Simulation summary

hcp Sc in No. 194 by rSCAN → calculated band gap 0.0 eV; vs measured: band gap = 0 eV (a metal, no gap)
MoNTi in No. 119, (001) plane strained biaxially by -1.6% by r²SCAN → lattice constant a 4.178 Å, lattice constant c 8.071 Å, density 7.442 g/cm³, mean distance to the nearest neighbour 2.091 Å, shortest distance from Mo to its first shell of neighbours 2.091 Å, longest distance from Mo to its first shell of neighbours 2.112 Å
AgSbSe<sub>2</sub> in No. 123, +1.5% uniaxial deformation along [110] by GGA-PBEsol → volume 23 Å³ per atom
1T-S<sub>2</sub>Ta by PBE+D3(BJ) → lowest optical phonon at the zone centre (negative if imaginary) 228.4 cm⁻¹